Simulation summary

r2SCAN+rVV10 shifted to the HSE06 gap run on C15H13ClN2S (#2) finished: refractive index n (λ → ∞) = 1.87, electronic dielectric constant = 3.50, RI at 589 nm = 1.95, Δn(λ → ∞) = 0.519, birefringence at a wavelength of 589 nm = 0.626, Abbe coefficient = 14
r2SCAN shifted to the HSE06 gap run on Tl2Ag2ZrS4 (#12) finished: refractive index n (λ → ∞) = 2.98, electronic dielectric constant = 8.87, RI at 589 nm = 3.47, Δn(λ → ∞) = 0.187, birefringence at a wavelength of 589 nm = 0.452, direct optical absorption onset E_onset at 1 μm⁻¹ = 1.60 eV
r2SCAN+rVV10 shifted to the HSE06 gap run on NpF5 (C2/c) finished: refractive index n (λ → ∞) = 1.61, electronic dielectric constant = 2.58, RI at 589 nm = 1.62, Δn(λ → ∞) = 0.133, birefringence at a wavelength of 589 nm = 0.136, Abbe coefficient = 45
r2SCAN+rVV10 shifted to the HSE06 gap run on Cd2P2Se6 (R-3) finished: refractive index n (λ → ∞) = 2.70, electronic dielectric constant = 7.31, RI at 589 nm = 2.94, Δn(λ → ∞) = 0.319, birefringence at a wavelength of 589 nm = 0.414, direct optical absorption onset E_onset at 1 μm⁻¹ = 2.76 eV
r2SCAN+rVV10 shifted to the HSE06 gap run on C20H32Ag2N6O6P2 (#2) finished: refractive index n (λ → ∞) = 1.76, electronic dielectric constant = 3.10, RI at 589 nm = 1.80, Δn(λ → ∞) = 0.179, birefringence at a wavelength of 589 nm = 0.203, Abbe coefficient = 29
r2SCAN shifted to the HSE06 gap run on Ca3ZnO4 (P4/mmm) finished: refractive index n (λ → ∞) = 1.91, electronic dielectric constant = 3.65, RI at 589 nm = 1.95, Δn(λ → ∞) = 0.003, birefringence at a wavelength of 589 nm = 0.000, Abbe coefficient = 32
r2SCAN shifted to the HSE06 gap run on BaSrZnN2 (I4mm) finished: refractive index n (λ → ∞) = 2.44, electronic dielectric constant = 5.94, RI at 589 nm = 2.67, Δn(λ → ∞) = 0.584, birefringence at a wavelength of 589 nm = 0.734, direct optical absorption onset E_onset at 1 μm⁻¹ = 1.70 eV
r2SCAN shifted to the HSE06 gap + spin-orbit coupling run on BaBiMgF7 (P21/c) finished: refractive index n (λ → ∞) = 1.63, electronic dielectric constant = 2.65, RI at 589 nm = 1.65, Δn(λ → ∞) = 0.024, birefringence at a wavelength of 589 nm = 0.025, Abbe coefficient = 45
r2SCAN shifted to the HSE06 gap run on Sn(AsO4)F (#62) finished: refractive index n (λ → ∞) = 1.70, electronic dielectric constant = 2.88, RI at 589 nm = 1.72, Δn(λ → ∞) = 0.046, birefringence at a wavelength of 589 nm = 0.051, Abbe coefficient = 44
r2SCAN+rVV10 shifted to the HSE06 gap run on InSnBr2F (#11) finished: refractive index n (λ → ∞) = 2.35, electronic dielectric constant = 5.52, RI at 589 nm = 2.54, Δn(λ → ∞) = 0.332, birefringence at a wavelength of 589 nm = 0.442, Abbe coefficient = 8.6
r2SCAN+U+rVV10 shifted to the HSE06 gap run on TlNiInCl6 (#149) finished: refractive index n (λ → ∞) = 1.85, electronic dielectric constant = 3.41, RI at 589 nm = 1.89, Δn(λ → ∞) = 0.012, birefringence at a wavelength of 589 nm = 0.015, Abbe coefficient = 27
r2SCAN+rVV10 shifted to the HSE06 gap run on C19H24N4O2 (#1) finished: refractive index n (λ → ∞) = 1.71, electronic dielectric constant = 2.91, RI at 589 nm = 1.74, Δn(λ → ∞) = 0.225, birefringence at a wavelength of 589 nm = 0.249, Abbe coefficient = 31
r2SCAN+rVV10 shifted to the HSE06 gap run on ZrTe6Cl6 (#57) finished: refractive index n (λ → ∞) = 2.77, electronic dielectric constant = 7.65, RI at 589 nm = 3.05, Δn(λ → ∞) = 0.444, birefringence at a wavelength of 589 nm = 0.452, direct optical absorption onset E_onset at 1 μm⁻¹ = 1.92 eV
r2SCAN+rVV10 shifted to the HSE06 gap run on C6H12O4·H2O (#5) finished: refractive index n (λ → ∞) = 1.56, electronic dielectric constant = 2.44, RI at 589 nm = 1.57, Δn(λ → ∞) = 0.023, birefringence at a wavelength of 589 nm = 0.024, Abbe coefficient = 79
r2SCAN+U+rVV10 shifted to the HSE06 gap run on LiTiBr4 (P2/m) finished: refractive index n (λ → ∞) = 2.00, electronic dielectric constant = 4.01, RI at 589 nm = 2.08, Δn(λ → ∞) = 0.155, birefringence at a wavelength of 589 nm = 0.199, Abbe coefficient = 16
r2SCAN+U+rVV10 shifted to the HSE06 gap run on K2LiMoCl6 (#166) finished: refractive index n (λ → ∞) = 1.81, electronic dielectric constant = 3.27, RI at 589 nm = 1.85, Δn(λ → ∞) = 0.008, birefringence at a wavelength of 589 nm = 0.009, Abbe coefficient = 26
r2SCAN+rVV10 shifted to the HSE06 gap run on Na2ZnGeSe4 (#82) finished: refractive index n (λ → ∞) = 2.32, electronic dielectric constant = 5.37, RI at 589 nm = 2.48, Δn(λ → ∞) = 0.096, birefringence at a wavelength of 589 nm = 0.085, direct optical absorption onset E_onset at 1 μm⁻¹ = 2.76 eV
r2SCAN+U+rVV10 shifted to the HSE06 gap run on RbTlCo2Br8 (#2) finished: refractive index n (λ → ∞) = 2.15, electronic dielectric constant = 4.61, RI at 589 nm = 2.27, Δn(λ → ∞) = 0.051, birefringence at a wavelength of 589 nm = 0.624, direct optical absorption onset E_onset at 1 μm⁻¹ = 1.75 eV
r2SCAN shifted to the HSE06 gap run on FrSr(BH4)3 (P21212) finished: refractive index n (λ → ∞) = 1.62, electronic dielectric constant = 2.63, RI at 589 nm = 1.64, Δn(λ → ∞) = 0.006, birefringence at a wavelength of 589 nm = 0.007, Abbe coefficient = 48
r2SCAN shifted to the HSE06 gap + spin-orbit coupling run on Cs2ThU3O12 (R-3m) finished: refractive index n (λ → ∞) = 1.93, electronic dielectric constant = 3.72, RI at 589 nm = 1.98, Δn(λ → ∞) = 0.000, birefringence at a wavelength of 589 nm = 0.013, Abbe coefficient = 22
r2SCAN+rVV10 shifted to the HSE06 gap run on Cs2PtBr2Cl2 (Pmm2) finished: refractive index n (λ → ∞) = 1.74, electronic dielectric constant = 3.02, RI at 589 nm = 1.77, Δn(λ → ∞) = 0.147, birefringence at a wavelength of 589 nm = 0.165, Abbe coefficient = 30
r2SCAN shifted to the HSE06 gap run on Al2Te4O11 (#14) finished: refractive index n (λ → ∞) = 1.97, electronic dielectric constant = 3.89, RI at 589 nm = 2.03, Δn(λ → ∞) = 0.070, birefringence at a wavelength of 589 nm = 0.082, Abbe coefficient = 25
r2SCAN shifted to the HSE06 gap run on Na3Y2US6 (#12) finished: refractive index n (λ → ∞) = 2.42, electronic dielectric constant = 5.84, RI at 589 nm = 2.03, Δn(λ → ∞) = 0.353, birefringence at a wavelength of 589 nm = 0.199, direct optical absorption onset E_onset at 1 μm⁻¹ = 1.20 eV
r2SCAN+rVV10 shifted to the HSE06 gap run on C4H4Br4O4Pb3 (#60) finished: refractive index n (λ → ∞) = 2.11, electronic dielectric constant = 4.45, RI at 589 nm = 2.19, Δn(λ → ∞) = 0.012, birefringence at a wavelength of 589 nm = 0.021, Abbe coefficient = 18
r2SCAN shifted to the HSE06 gap run on TlBa2Cu2CmO7 (#25) finished: refractive index n (λ → ∞) = 2.37, electronic dielectric constant = 5.62, RI at 589 nm = 2.66, Δn(λ → ∞) = 0.210, birefringence at a wavelength of 589 nm = 0.470, direct optical absorption onset E_onset at 1 μm⁻¹ = 2.19 eV
r2SCAN+rVV10 shifted to the HSE06 gap run on NaCl-type MnTe finished: refractive index n (λ → ∞) = 3.37, electronic dielectric constant = 11.4, RI at 589 nm = 4.32, direct optical absorption onset E_onset at 1 μm⁻¹ = 1.90 eV, calculated absorption onset energy minus bandgap = 0.97 eV, direct optical absorption onset E_onset at 10 μm⁻¹ = 2.16 eV [measured: MnTe (P63/mmc): refractive index 3.26 (at 589 nm); MnTe (hexagonal, P63/mmc): electronic permittivity 11.5 (single crystal, 300 K, unpolarised light, Kramers-Kronig of IR reflectance)]
r2SCAN+U shifted to the HSE06 gap run on NiSeO3 (#62) finished: refractive index n (λ → ∞) = 2.07, electronic dielectric constant = 4.30, RI at 589 nm = 2.12, Δn(λ → ∞) = 0.148, birefringence at a wavelength of 589 nm = 0.156, Abbe coefficient = 32
r2SCAN shifted to the HSE06 gap run on Nd4Si3S12 (#161) finished: refractive index n (λ → ∞) = 2.47, electronic dielectric constant = 6.10, RI at 589 nm = 2.60, Δn(λ → ∞) = 0.010, birefringence at a wavelength of 589 nm = 0.009, Abbe coefficient = 15
r2SCAN shifted to the HSE06 gap run on EuLuSi4N7 (P63mc) finished: refractive index n (λ → ∞) = 2.13, electronic dielectric constant = 4.54, RI at 589 nm = 2.19, Δn(λ → ∞) = 0.015, birefringence at a wavelength of 589 nm = 0.025, direct optical absorption onset E_onset at 1 μm⁻¹ = 2.83 eV
r2SCAN shifted to the HSE06 gap + spin-orbit coupling run on Li2TlSbCl6 (#148) finished: refractive index n (λ → ∞) = 1.95, electronic dielectric constant = 3.80, RI at 589 nm = 2.04, Δn(λ → ∞) = 0.022, birefringence at a wavelength of 589 nm = 0.031, Abbe coefficient = 13
r2SCAN+rVV10 shifted to the HSE06 gap run on FrBiTe2 (R-3m) finished: refractive index n (λ → ∞) = 3.29, electronic dielectric constant = 10.8, RI at 589 nm = 4.66, Δn(λ → ∞) = 0.338, birefringence at a wavelength of 589 nm = 1.229, direct optical absorption onset E_onset at 1 μm⁻¹ = 1.83 eV
r2SCAN shifted to the HSE06 gap run on Rb4KReO6 (#12) finished: refractive index n (λ → ∞) = 1.92, electronic dielectric constant = 3.68, RI at 589 nm = 1.99, Δn(λ → ∞) = 0.015, birefringence at a wavelength of 589 nm = 0.017, Abbe coefficient = 16